DFT results

Q: What does DFT (r2SCAN) give for the (0001) surface of Mo6Fe7 (R-3m) (ending in 2 Mo over Mo and, on the other side, ending in Mo over 3 Fe)?
A: The averaged surface energy E_surf is 2.86 J/m2 and the mean direction-averaged surface stress (tensile positive) is 2.5 N/m.

Task: estimate the DFT (r2SCAN) result for the Heusler GaMnIr₂ (100) surface (terminated by 2 Ir over MnGa and, on the other side, terminated by MnGa over 2 Ir).
Answer: averaged surface energy E_surf 2.59 J/m2 and mean direction-averaged surface stress (tensile positive) 2.2 N/m

Q: What does DFT (r2SCAN) give for the CuPtLa₂ (100) surface (Pmc2₁) (terminated by LaPt over LaCu and, on the other side, terminated by LaCu over LaPt)?
A: The averaged surface energy E_surf is 1.00 J/m2 and the mean direction-averaged surface stress (tensile positive) is 1.0 N/m.

Q: What does r2SCAN+rVV10 give for the MgCu₂GeTe₄ (110) surface (I-42m) (terminated by MgGeTe₂ over Te and, on the other side, terminated by Te over 2 Cu)?
A: The averaged surface energy E_surf is 0.55 J/m2 and the mean direction-averaged surface stress (tensile positive) is 0.6 N/m.

Q: What does DFT (r2SCAN) give for the Ag₂Mg₄Sr (110) surface (P4₂/mnm) (terminated by 2 Mg over Mg₂Ag and, on the other side, terminated by Sr₂Ag₂ over 2 Mg)?
A: The averaged surface energy E_surf is 0.82 J/m2 and the mean direction-averaged surface stress (tensile positive) is 0.3 N/m.

Q: What does DFT (r2SCAN) give for the Ir₂Y₃Ge₃ (001) surface (Cmcm) (terminated by YGe over Y and, on the other side, terminated by Y over Ir)?
A: The averaged surface energy E_surf is 1.30 J/m2 and the mean direction-averaged surface stress (tensile positive) is 0.8 N/m.

Q: What does r2SCAN+rVV10 give for the CdYbNa₂Sb₂ (011) surface (Pmc2₁) (terminated by Na over Na and Sb and, on the other side, terminated by Yb over Sb)?
A: The averaged surface energy E_surf is 0.73 J/m2 and the mean direction-averaged surface stress (tensile positive) is 0.4 N/m.

Q: What does DFT (r2SCAN) give for the (031) surface of Mo2Ir3B5 (Imm2) (ending in half a plane of B over Mo and, on the other side, ending in half a plane of B over Ir)?
A: The averaged surface energy E_surf is 3.21 J/m2 and the mean direction-averaged surface stress (tensile positive) is 2.5 N/m.

Task: estimate the DFT (r2SCAN) result for the (110) surface of Cu2ZnSiSeS3 (Cm) (ending in half a plane of Zn over Se and, on the other side, ending in half a plane of Zn over S).
Answer: averaged surface energy E_surf 0.58 J/m2 and mean direction-averaged surface stress (tensile positive) -0.1 N/m

Task: estimate the DFT (r2SCAN) result for the antiperovskite SnMn₃N (110) surface (Pm-3m) (terminated by MnSnN over 2 Mn and, on the other side, terminated by 2 Mn over MnSnN).
Answer: averaged surface energy E_surf 1.27 J/m2 and mean direction-averaged surface stress (tensile positive) 1.3 N/m

Task: estimate the DFT (r2SCAN) result for the Ru₄YB₄ (110) surface (I4₁/acd) (terminated by Y over RuB and, on the other side, terminated by RuB over B).
Answer: averaged surface energy E_surf 2.64 J/m2 and mean direction-averaged surface stress (tensile positive) 2.6 N/m

Task: estimate the DFT (r2SCAN) result for the TlAuNa₄ (001) surface (Fmmm) (terminated by a half layer of Na over Na and, on the other side, terminated by a half layer of Na over Tl).
Answer: averaged surface energy E_surf 0.42 J/m2 and mean direction-averaged surface stress (tensile positive) 0.4 N/m

Q: What does DFT (r2SCAN) give for the 3R-silver nickel oxide (0001) surface (R-3m) (terminated by Ag over O and, on the other side, terminated by O over Ni)?
A: The averaged surface energy E_surf is 1.33 J/m2 and the mean direction-averaged surface stress (tensile positive) is 3.4 N/m.

Task: estimate the r2SCAN+rVV10 result for the Bi₄GeS₇ (0001) surface (P-3m1) (terminated by S over Bi, S and Ge and, on the other side, terminated by S over Bi, S and Bi).
Answer: averaged surface energy E_surf 0.14 J/m2, E_cleav 18.0 meV Å⁻² and mean direction-averaged surface stress (tensile positive) 0.1 N/m

Q: What does DFT (r2SCAN) give for the GaMg₈ (100) surface (I4/mmm) (terminated by Mg₂Ga over 2 Mg and, on the other side, terminated by 2 Mg over Mg)?
A: The averaged surface energy E_surf is 0.79 J/m2 and the mean direction-averaged surface stress (tensile positive) is 0.8 N/m.

Task: estimate the DFT (r2SCAN) result for the Au₁₁Mn₃ (001) surface (C2/m) (terminated by Au over Au, Mn, Au, Au, Au, Au, Mn, Au, Au, Au and Mn and, on the other side, terminated by Au over Au, Mn, Au, Au, Au and Mn).
Answer: averaged surface energy E_surf 1.19 J/m2 and mean direction-averaged surface stress (tensile positive) 1.3 N/m